First-principles data

Calculations on monoclinic Mg3YLu3Co2 (Pm, No. 6) with optB88-vdW (remark: doubtful: it includes the strain energy of another functional's geometry) yield an E_mix (ref. Mg3Y4Co2 and Mg3Lu4Co2, both P2/m) of 5.317 meV per atom.